First-principles data

formula, symmetry, case, theory, remark, result
ScLu2AlO6, P-6m2, -, GGA-PBE, -, formation energy per atom -3.3 eV atom⁻¹
Hg1 Se1 Te1 Zn1, R3m, -, GGA-PBE, -, cell volume per atom 30 A^3/atom
Fe2 Pd3 Pt3, P4mm, -2.25% equibiaxial strain in (001), GGA-PBE, -, net spin moment 1.1 μB per atom
S1 Sb2 Te2, -, "two-dimensional (2D) nanosheet, in-plane strain: +0.75%, biaxial", LAK, doubtful, ionization potential (IP) 6.1 eV
rhombohedral Sb, R-3m, at 4 GPa, r²SCAN, doubtful, average DOS within approximately ±0.2 eV of the Fermi level 0.116 states/eV per atom
Mo1 O9 W2, Cmmm, uniaxial strain ∥ [010]: -2%, GGA-PBEsol, -, distance from oxygen to the furthest atom in its first coordination sphere 1.915 angstrom; average strain perpendicular to the loading direction 0.281 %
CdBr2, -, sheet, PBE+D3, -, in-plane ⟨Y2D⟩ 27.36 N/m
Ge1 Sn1, R3m, +2% equibiaxial strain in (0001), GGA-PBEsol, -, cell volume per atom 30 A^3/atom